{"formula": "HfSnGe2O8", "sg": "Cmm2", "case": "+1.2% biaxial strain parallel to (010)", "xc": "LDA", "effective mass of electrons [mₑ]": 0.25}
{"formula": "monoclinic AlNbO4", "sg": "C2/m", "xc": "r2SCAN", "remark": "doubtful", "effective mass of electrons [mₑ]": 1.40}
{"formula": "HfSiO4", "sg": "I41md", "xc": "revTPSS", "effective mass of electrons [mₑ]": 1.31}
{"formula": "Y3In4N7", "sg": "C2/m", "case": "with the lattice vectors of Y3Sc4N7", "xc": "PBE", "effective mass of electrons [mₑ]": 0.19}
{"formula": "Na2BiSbO6", "sg": "R3", "xc": "PBE", "effective mass of electrons [mₑ]": 0.42}
{"formula": "Bi2FeAlO6", "sg": "R3", "case": "-0.75% biaxial strain in the (0001) plane", "xc": "LDA", "effective mass of electrons [mₑ]": 4.48}
{"formula": "LaYO3", "sg": "P3m1", "case": "-1.2% biaxial strain parallel to (0001)", "xc": "PW91", "effective mass of electrons [mₑ]": 1.10}
{"formula": "Ge2SiN4", "sg": "Cc", "case": "under uniaxial strain of -3% in the [010] direction", "xc": "LDA", "effective mass of electrons [mₑ]": 0.34}
{"formula": "Rb2Se5", "sg": "P212121", "case": "with the lattice vectors of Cs2Se5", "xc": "PBE", "effective mass of electrons [mₑ]": 1.77}
{"formula": "orthorhombic ZnGeN2", "sg": "Pna21", "case": "(001) plane strained biaxially by +3%, remaining dimensions unchanged", "xc": "revPBE", "effective mass of electrons [mₑ]": 0.16}
{"formula": "InGaS2", "case": "sheet, -1% biaxial strain in its plane", "xc": "PBE", "effective mass of electrons [mₑ]": 0.22}
{"formula": "Ga2Al2P3As", "sg": "Cm", "xc": "PBE", "effective mass of electrons [mₑ]": 0.14}
{"formula": "half-Heusler TaFeSb", "sg": "F-43m", "case": "+1% biaxial strain parallel to (001)", "xc": "WC", "remark": "doubtful", "effective mass of electrons [mₑ]": 0.34}
{"formula": "AlSb", "sg": "F-43m", "expt.": "electron mass 0.3 m_e (approximate)", "xc": "PBE", "remark": "doubtful", "effective mass of electrons [mₑ]": 0.17}
{"formula": "Ga3Al3Sb3Bi2As", "sg": "Cm", "case": "at a pressure of 6 GPa", "xc": "PBEsol", "remark": "doubtful", "effective mass of electrons [mₑ]": 0.16}
{"formula": "W3MoO12", "sg": "I4mm", "case": "at 3 GPa", "xc": "PBEsol", "remark": "doubtful", "effective mass of electrons [mₑ]": 0.23}
{"formula": "InMnBr3", "sg": "R3m", "xc": "PBEsol", "remark": "not the ground state; doubtful", "effective mass of electrons [mₑ]": 1.39}
{"formula": "Sr3Zr2O7", "sg": "I4/mmm", "xc": "PBE", "effective mass of electrons [mₑ]": 0.54}
{"formula": "SiC", "sg": "P-6m2", "case": "+2% [1-100] uniaxial strain, lateral dimensions fixed", "expt.": "unstrained SiC (phase not stated): electron mass 0.6 m_e", "xc": "PBEsol", "effective mass of electrons [mₑ]": 0.39}
{"formula": "ZnSiO3", "sg": "R32", "case": "under uniaxial strain of +4.5% in the [11-20] direction", "xc": "PBE", "effective mass of electrons [mₑ]": 0.31}
{"formula": "Bi2Sb2S3Se3", "sg": "R3m", "case": "+1.5% [1-100] uniaxial strain, lateral dimensions fixed", "xc": "PBE+D3(BJ)", "effective mass of electrons [mₑ]": 0.19}
{"formula": "Hf3Si3N8", "sg": "R3", "case": "under uniaxial strain of +2.25% in the [0001] direction", "xc": "PBE", "effective mass of electrons [mₑ]": 0.90}
{"formula": "Pb2GaNbO6", "sg": "Amm2", "xc": "PBE", "effective mass of electrons [mₑ]": 2.23}
{"formula": "WMoS4", "sg": "P-3m1", "case": "(0001) plane strained biaxially by +1.5%, remaining dimensions unchanged", "xc": "PBE+D3(BJ)", "effective mass of electrons [mₑ]": 0.65}